Simulation summary

With r²SCAN+rVV10, we obtain for InY₆As₂Se₃ (#12) a normalized first moment of the occupied As 4s projected density of states about EF of -11.31 eV, an As 4p orbital occupancy per atom of 3.9, a normalized first moment of the occupied As 4p projected density of states about EF of -3.19 eV, a Se 4p orbital occupancy per atom of 4.6 and a normalized first moment of the occupied Se 4p projected density of states about EF of -4.75 eV.